Within r²SCAN+rVV10, the reaction MoF6 → MoF5* + F* on NH-terminated TiN(111) (a full NH monolayer on the sites of the next N layer) (0.93 nm² cell) (remark: a structure isn't fully relaxed) is found to have a Bader charge on the reacting Ti atom in the transition state of 2.08 e, a Bader charge on the reacting N atom in the transition state of -1.52 e, a Bader charge on the reacting Mo atom in the transition state of 2.55 e and a Bader charge on the reacting F atom in the transition state of -0.69 e.